DFT results

Compound  Symmetry  System  Functional  Remark  CBM effective mass [m_0]
Bi$_4$S$_2$SeTe$_3$  Pm, no. 6  -  rev-vdW-DF2  doubtful: the gap is so narrow that the bands may be inverted  0.15
FrHgLiSe$_2$  I-4m2, no. 119  -  TASK  -  0.22
Y2CBr2  R-3m  sheet, 2 layers  rVV10  -  0.35
AlAsS4  I-4  -  MVS  -  0.80
Br$_2$CsIPb  Pmn2$_1$, no. 31  -  r2SCAN meta-GGA  -  0.70
BeAg2I4  I-42m  -  DFT (PBEsol)  -  0.23
AlGa$_2$In$_3$P$_6$  Cm, no. 8  -  DFT-LDA  -  0.09
N$_2$O$_6$SbSr$_4$Ta  Amm2, no. 38  -  r2SCAN meta-GGA  doubtful  0.60
CrGa$_2$O$_6$Sc  R3, no. 146  -  mBJ  doubtful  3.16
Ga$_2$O$_7$Si$_2$  P2$_1$/c, no. 14  -  BEEF-vdW  -  0.41
Pb4Cd2Se5Te  P-3m1  -  DFT (PBEsol)  doubtful: the gap is so narrow that the bands may be inverted  0.14
Ga$_3$In$_3$STe$_5$  Cm, no. 8  -  rVV10  -  0.16
MgPSe$_3$  R-3, no. 148  2D sheet, 3 layers  rVV10  doubtful: two programs disagree under rVV10  0.42
Ba$_3$NaO$_{12}$SrTa$_3$  R-3m, no. 166  -  DFT (PBEsol)  -  0.79
Ga2BP3  P3m1  -  r²SCAN+D3(BJ)-ATM  doubtful  0.38
IrSbTe  Pca2$_1$, no. 29  -  r2SCAN meta-GGA  -  0.70